We ran DFT (r2SCAN) on Si on the Ni site at the (011) twin boundary in MnP-type NiSi (one antisite atom per 0.66 nm²) (remark: not checked against measurements) and found that its solute binding energy at the most stable site relative to a substitutional site in bulk NiSi, negative if bound is -0.37 eV.